Simulation summary

Calculations on Mg2SiO4 (space group Fd-3m) (-1.6% uniaxial strain along [110]) with mBJ yield a calculated lowest direct band-gap energy E_dir of 7.086 eV. As measured, unstrained Mg2SiO4 (forsterite, Pnma) has a band gap of 8.8 eV (298 K, approximate value).
Calculations on HfO₉Sr₃Ti₂ (space group P4/mmm, tetragonal) (+1.6% biaxial strain in the (110) plane) with PBEsol+U yield a calculated lowest direct band-gap energy E_dir of 2.286 eV.
With HSE06@PBE, we obtain for Al₂Mg₃N₄ (space group C2/c, monoclinic) a calculated lowest direct band-gap energy E_dir of 4.048 eV.
With r2SCANh, we obtain for GeO₆Si₂ (space group C222, orthorhombic) (at 3 GPa) a calculated lowest direct band-gap energy E_dir of 6.078 eV.